[r2SCAN ΔSCF on r2SCAN+rVV10 geometries] a-SiO2 functionalized with OH at 4.1 groups/nm², N atom (in C6H16NSi; bonded to 2 C and Si; accepting an H bond from O) of reacted SiH3(NiPr2) (split into C6H16NSi (on O) and H (on Si)), adsorbed at an areal density of 0.69/nm² (remark: its lab check passed, but had no case like this; one small patch, and a learned potential made the glass; the surface is metastable, as it has a lower form; other products may be lower): N 1s binding energy (referenced to the vacuum level of the adsorbate-free surface, calibrated to one measured line) = 404.29 eV
[LAK on r2SCAN geometries] low-density amorphous InGaZnO4 (4.75 g/cm³), O atom (bonded to 1 In, 1 Ga and 1 Zn at 1.79 to 2.21 Å), undefected host, quenched structure no. 6 (remark: such values missed their lab check; a learned potential made the glass): NQCC C_Q for ¹⁷O = 4.38 MHz
[ωB97M-V//ωB97X-D3(BJ)] gas-phase ion-pair formation e⁻ + tBuSH → StBu⁺ (rearranged) + H⁻ + e⁻, parent molecule: tert-butanethiol (remark: not checked against measurements): thermochemical threshold Eth(0 K) = 9.28 eV
[r2SCAN+rVV10] chlorine ad-atom on a free-standing GaSe sheet one layer thick (remark: not checked against measurements): neutral defect formation energy referenced to Cl2 gas = 0.10 eV
[DFT (r2SCAN)] a-Ga2O3 with interstitial H, 180-atom cell, configuration 2, Fermi energy at the conduction band edge, ½H2 reference (remark: a learned potential made the glass; not checked against measurements; includes a lasting rearrangement of the glass): ΔEf of OH adjacent to two trapped electrons at its lowest-energy site (q = -1) = 0.31 eV
[HISS] interstitial Cl in amorphous In-Zn-O with an In/Zn atomic ratio of 2/1, site with chloride when q = -1, Cl–Zn and Cl–In bond lengths 2.35 and 2.48 Å respectively, n-type limit with EF at the CBM, vs. 1/2 Cl2 (remark: a learned potential made the glass; not checked against measurements; one site in one model; includes a lasting rearrangement of the glass): charged-state formation energy (q = -1) = -0.76 eV
[harmonic transition-state theory on rev-vdW-DF2] Langmuir–Hinshelwood step SiH4* + Cl* → SiH3* + HCl* on the (111) surface of Rh precovered with 4.0 Cl per nm², supercell area of 1.01 nm² (remark: this method missed its lab check on clean surfaces' barriers; an adsorbed state may be short-lived; it may split as it lands; the saddle has no imaginary mode on a rigid slab; a lower path, on which other bonds change too, may exist; DFT didn't follow the whole path): log₁₀(k1/s⁻¹), forward step, per site with θ = 1 for each adsorbed reactant, T = 200 °C = 9.9, log₁₀(k1/s⁻¹), forward step, per site with θ = 1 for each adsorbed reactant, T = 300 °C = 10.3, log₁₀(k1/s⁻¹), forward step, per site with θ = 1 for each adsorbed reactant, T = 400 °C = 10.6
[DFT (r2SCAN)] amorphous In-Ga-Zn oxide (In:Ga:Zn = 3:1:2), O atom (bonded to 1 In, 1 Ga and 1 Zn; 3.71 Å from the defect) at interstitial H (charge +1; as a hydroxyl; nearest metals Zn at 2.5 Å, In at 2.7 Å, Ga at 2.8 Å, Ga at 3.0 Å and In at 3.1 Å) (remark: not checked against measurements; a learned potential made the glass; the structure isn't a minimum in HSE06; without the cell's charged background, about 0.2 eV higher per unit of positive charge; with the core hole its sign may differ): initial-state O 1s core-level shift (CLS) from the mean O binding energy in the defect-free film = 0.00 eV, ΔEB(O 1s, initial state) with respect to the same site in the defect-free cell = 0.08 eV
[PBEsol ΔSCF on r2SCAN+rVV10 geometries] Ru(0001)-p(2×2)-O (θ = 1/4, hcp sites), surface Ru atom (bonded to O and 9 Ru, and to C of the adsorbate; 1.0 Å below the adsorbate-free surface's top heavy atom) beside intact adsorbed AlMe3, adsorbed at an areal density of 0.99/nm² (remark: its lab check passed, but had no case like this; partly dissociated, with a bond stretched by over 18%; at best metastable, as a reacted form is lower): Ru 3d5/2 core-level binding energy (CLBE, Fermi-level reference, aligned to one measured peak) = 280.07 eV, Ru 3d5/2 BE shift from the substrate signal = 0.07 eV
[r2SCAN+rVV10] Ge(001) 2×1 surface without co-adsorbates, reaction PH2* → PH* + H* (decomposition of an adsorbed fragment; the group's H moves to a surface Ge atom that is two bonds from its site, and its P atom bonds to a surface Ge atom that is two bonds from its site) at the two atoms of one dimer (Ge-PH2 and Ge-H), 2.56 nm² supercell (remark: a bare dimer is flat rather than buckled in some state): product-state bond length of the newly formed H–Ge bond = 1.54 angstrom, product-state bond length of the newly formed P–Ge bond = 2.46 angstrom
[optB88-vdW//rev-vdW-DF2] decomposition of adsorbed WO2(C2H4)Cl to adsorbed WO2Cl and adsorbed C2H4 on the W(110) surface (remark: the same calculation in rev-vdW-DF2 missed its lab check): forward activation barrier from the adsorbed reactant = 0.78 eV
[DFT-PBEsol] HfO2:Ba (Pca2₁, 3.12% cation-site substitution, 1.56% of O sites vacant for charge balance), biaxially strained (-1%) (111) film, single Hf31BaO63 SQS, coherent polarization reversal, O-crossing path through Pbcm (cation planes traversed) (remark: not checked against measurements): activation barrier for ferroelectric switching = 151.2 meV per formula unit, energy of the switched state relative to the initial state, with the dopant sites unchanged = -2.3 meV per formula unit, c-axis spontaneous polarization, half the polarization change on switching = 63.7 μC cm⁻²
[rev-vdW-DF2] Cu(P(CH3)3) adsorbed on Al-terminated θ-CuAl2(001) precovered with 10.9 Al per nm², 1.46 nm² cell (remark: this method missed its lab check on clean surfaces): energy of formation from Cu(s), CH4(g), PH3(g) and H2(g) = -0.36 eV, adsorption energy difference from the bare surface (positive if weaker) = -0.41 eV
[RPBE//rev-vdW-DF2] reaction NiCp(NO)(g) + 4 SiH3Cl(g) → NiSi2(s) + 2 SiCl2(g) + 2 C2H2(g) + CO(g) + 5 H2(g) + NH3(g) (remark: this method missed its lab check, putting depositions too far uphill): E_elec(products) − E_elec(reactants) = 3.80 eV, Gibbs free energy of reaction at 200 °C and 1 bar partial pressure of each gas = -0.41 eV, Gibbs free energy of reaction at 300 °C and 1 bar partial pressure of each gas = -1.22 eV, Gibbs free energy of reaction at 400 °C and 1 bar partial pressure of each gas = -2.04 eV
[DFT (r2SCAN)] a-In2O3 with interstitial H, N = 180 atoms, sample 2 (remark: a learned potential made the glass; the activation energy is too high, to judge by measurements): percolation barrier for migration, referenced to the deepest site, charge +1 = 1.32 eV
[rev-vdW-DF2//r2SCAN+rVV10] OH-terminated a-WO3 (4.1 OH/nm²) as a model for tungsten native oxide, reaction Ru(EtCp)2 → Ru(EtCp)* + EtCp* (Ru(EtCp)2 = bis(ethylcyclopentadienyl)ruthenium), surface cell area 1.46 nm² (remark: r2SCAN+rVV10 missed its lab check on barriers; a higher saddle may lie on the way; one patch of a glass that a learned potential made; the saddle covers only part of the step): activation barrier relative to the adsorbed state = 2.65 eV, apparent barrier (transition state vs. separated reactants) = 1.68 eV